First-principles data

1. Bi₂TeI (R-3m): r2SCAN+rVV10 average Bader charge of Bi 0.46 e, average Bader charge of Te -0.46 e, average Bader charge of I -0.47 e
2. RhPt₂CuO₆ (Cmmm): DFT-r2SCAN formation energy per atom -0.7 eV atom⁻¹
3. Tm2V2O7 (Fd-3m): r2SCAN+U effective density of states for holes at T = 300 K 1.6e+21 per cm³, splitting between the top valence band and the next same-spin band 0.00 eV, splitting between the highest spin-up and highest spin-down valence states 1.23 eV
4. CuScGe (P6₃mc): DFT-r2SCAN optical reflectivity R at 450 nm 48 %, optical reflectivity R at 550 nm 58 %, optical reflectivity R at 633 nm 58 %, optical reflectivity R at 650 nm 57 %
5. K2MgSi4O10 (P-1): DFT-r2SCAN electron band mass 0.52 mₑ
6. AlAsS3 (C2/m): r2SCAN+rVV10 computed min. direct gap 1.63 eV
7. W₃KCl₉ (P-31m): r2SCAN+U DOS effective mass md* of the conduction band 10 mₑ, 300 K effective density of conduction-band states NC 8.3e+20 per cm³, energy offset of the next same-spin conduction band 0.29 eV, hole effective mass mp* 6.3 mₑ, hole DOS effective mass 4.2 mₑ, effective density of states for holes at T = 300 K 2.1e+20 per cm³
8. Ti₅LaBa₄O₁₅ (C2/m): r2SCAN+U total magnetic moment per atom 0.0 μB/atom